An O atom (neighbours Ga at 1.91 Å (which has 5 O), Zn at 2.11 Å (4 O), In at 2.12 Å (6 O), In at 2.44 Å (6 O)) in InGaZnO4 in the amorphous state (defect-free, melt-quenched sample 7, broadened by 1 eV, energy scale aligned to the experimental peak of ZnO) was studied in LAK with a full core hole on r²SCAN geometries (remark: not checked against measurements; a learned potential made the glass), where its peak cross-section of the O K-edge absorption (1st of 3 peaks) equals 1.05 Mb, its peak cross-section of the O K-edge absorption (2nd of 3 peaks) equals 0.97 Mb and its peak cross-section of the O K-edge absorption (3rd of 3 peaks) equals 0.26 Mb.